First-principles data

According to GFN1-xTB (tight binding), Ge6SiC (space group P3m1, trigonal) (-0.75% (0001) biaxial strain) has a near-Fermi-level density of states (DOS, window half-width ≈ 0.2 eV) of 0.127 states/eV per atom, an E_strain of 1.270 meV atom⁻¹ and a mean biaxial stress (tension positive) of -1.312 GPa.

According to DFT (PBEsol), RuBa2BO6 (space group Fm-3m, cubic) (remark: not the ground state) has a near-Fermi-level density of states (DOS, window half-width ≈ 0.2 eV) of 0.448 states/eV per atom, a spin polarisation near the Fermi level of 9.00 % and a maximum site-projected spin moment of 1.033 μ_B.

At the HSE03 level, In3Rh2 (space group P-3m1, trigonal) (P = 4 GPa) shows a near-Fermi-level density of states (DOS, window half-width ≈ 0.2 eV) of 0.531 states/eV per atom.

At the hybrid DFT (HSE06) level, CaNi2AgZn2 (space group P-3m1) shows a near-Fermi-level density of states (DOS, window half-width ≈ 0.2 eV) of 0.364 states/eV per atom, a shear modulus (VRH average) of 26.72 GPa, a Young's modulus (Voigt–Reuss–Hill average) of 70.85 GPa, a second-order elastic constant C11 of 133.9 GPa, a second-order elastic constant C12 of 74.43 GPa and a second-order elastic constant C13 of 46.70 GPa.

According to hybrid DFT (HSE06), RhNb3 (space group Pm-3n, cubic) (+2% (111) biaxial strain) has a near-Fermi-level density of states (DOS, window half-width ≈ 0.2 eV) of 0.408 states/eV per atom, an E_strain of 12.90 meV atom⁻¹ and a mean biaxial stress (tension positive) of 6.082 GPa.

According to LDA (VWN), Mn3Al2Hf (space group P4/mmm, tetragonal) has a near-Fermi-level density of states (DOS, window half-width ≈ 0.2 eV) of 1.314 states/eV per atom and a spin polarisation near the Fermi level of -37.16 %.

According to r2SCAN+SOC, ZnRh2Ti (space group Pmmm, orthorhombic) has a near-Fermi-level density of states (DOS, window half-width ≈ 0.2 eV) of 0.254 states/eV per atom and an average Fermi velocity of 2.482 10⁵ m/s.

According to DFT (PBEsol), L12 TiPd3 (space group Pm-3m) (+3% uniaxial strain along [111]) (remark: doubtful: the average over energy may be far from the value at the Fermi level itself, and can even change the other way) has a near-Fermi-level density of states (DOS, window half-width ≈ 0.2 eV) of 0.587 states/eV per atom and an average Fermi velocity of 2.048 10⁵ m/s.